Al$_{4}$Hf$_{3}$C$_{6}$ in R$\bar{3}$m, (0001)-plane biaxial strain: -2.25%
functional: DFT (PBEsol)
density of states within about 0.4 eV of the Fermi level: 0.139 states/eV per atom
energy relative to the unstrained cell: 19.57 meV/atom
mean in-plane stress, positive in tension: -12.26 GPa

Pt$_{6}$FeNi$_{7}$ in P4/mmm, with the lattice vectors of Mn$_{6}$FeNi$_{7}$
functional: DFT (PBE)
density of states within about 0.4 eV of the Fermi level: 1.375 states/eV per atom
spin polarisation near the Fermi level: -7.89 %
largest spin moment on one atom: 2.766 μB

Re$_{3}$MoO$_{12}$ in P4/mmm
functional: DFT (PBE)
density of states within about 0.4 eV of the Fermi level: 0.193 states/eV per atom

TaMoPt$_{2}$Se$_{8}$ in P$\bar{6}$m2
functional: SCAN
density of states within about 0.4 eV of the Fermi level: 0.504 states/eV per atom

InCuO in Pma2
functional: optB88-vdW
remark: doubtful: it relaxed to a cell whose proportions differ from the given one's by over 8%
density of states within about 0.4 eV of the Fermi level: 0.259 states/eV per atom

Ti$_{2}$AlN$_{3}$ in C2/m
functional: DFT (r2SCAN)
density of states within about 0.4 eV of the Fermi level: 0.250 states/eV per atom

MoTe2 in Pa-3
functional: AM05
density of states within about 0.4 eV of the Fermi level: 0.760 states/eV per atom
spin polarisation near the Fermi level: -35.94 %
largest spin moment on one atom: 1.657 μB

NbW$_{3}$S$_{7}$Se in Pm, (001)-plane biaxial strain: +1%
functional: GFN1-xTB (tight binding)
remark: doubtful: the average over energy may be far from the value at the Fermi level itself, and can even change the other way
density of states within about 0.4 eV of the Fermi level: 0.330 states/eV per atom

TaNbS5 in Imma
functional: DFT (PBE)
remark: doubtful: the average over energy may be far from the value at the Fermi level itself, and can even change the other way
density of states within about 0.4 eV of the Fermi level: 0.419 states/eV per atom

Li$_{4}$MnCo$_{3}$O$_{8}$ in R$\bar{3}$m
functional: optB86b-vdW+U
remark: doubtful: the average over energy may be far from the value at the Fermi level itself, and can even change the other way
density of states within about 0.4 eV of the Fermi level: 0.380 states/eV per atom
spin polarisation near the Fermi level: -10.08 %

Ni$_{4}$GeSi$_{3}$ in P2$_{1}$
functional: DFT (r2SCAN)
density of states within about 0.4 eV of the Fermi level: 0.280 states/eV per atom

Li4NbZn3O8 in R-3m
functional: revPBE
remark: doubtful
density of states within about 0.4 eV of the Fermi level: 0.313 states/eV per atom